DFT results

r²SCAN predicts that N substituting for O in La5Si3O (Fmmm) (1 in 4) has a mean dopant–neighbour distance over the 4 closest atoms of 2.353 angstrom and a relative variation of the volume per atom of 0.224 %.